Formula  Case  Functional  Remark  ¹H isotropic hyperfine coupling constant [MHz]  A$_{min}$(¹H) (hyperfine principal value of smallest magnitude) [MHz]  ¹H hyperfine interaction along the principal axis of second-strongest coupling [MHz]  ¹H hyperfine interaction along the principal axis of strongest coupling [MHz]
amorphous InGaZnO4 of low density (5.53 g/cm³)  H atom (neighbours Zn at 1.78 Å (which has 4 O), Zn at 1.80 Å (4 O); nearest O at 2.46 and 2.51 Å) with the most spin in its sphere at interstitial H (charge 0; as H on metal; nearest metals Zn at 1.8 Å, Zn at 1.8 Å, Zn at 2.5 Å, Zn at 2.6 Å and Ga at 2.8 Å)  LAK on r2SCAN geometries  a learned potential made the glass; the structure isn't a minimum in HSE06; this form is never the stable one in HSE06  727  725  727  728